vdW-DF2 gives L12 Ir₃Ta an energy of formation of -0.7 eV per atom.
LDA predicts that BiGaO₃ (bismuth gallium oxide) (C2/m) (remark: doubtful: it includes the strain energy of another functional's geometry) has an energy of formation of -1.7 eV per atom.
r2SCAN+rVV10 predicts that orthorhombic germanium monotelluride (remark: doubtful: it includes the strain energy of another functional's geometry) has an energy of formation of 0.0 eV per atom. When GeTe (R3m) is measured, the formation enthalpy is -33.4 kJ/mol, or -0.173 eV/atom (298 K).
MACE-MPA-0 (machine-learned potential) predicts that In3Ga2N5 (R-3m) has an energy of formation of 0.2 eV per atom.